* bare α-quartz SiO2(0001), closed by siloxane bridges, band of the antisymmetric C-H stretch of CH2 bonded to C and N (mixed with the antisymmetric C-H stretch of CH3 bonded to N; the lower in wavenumber of 2 such; one mode per cell) at the reacting site after the step Hf(NEtMe)4 → Hf(NEtMe)3* + NEtMe*, 1.4 nm² surface cell: r2SCAN+rVV10 (remark: the product may have lower forms) average length of the bonds undergoing the stretching vibration 1.101 Å, axial component of the bond's Cartesian interatomic force constant 27.5 eV/Å², proportion of the band due to the named motion 72 %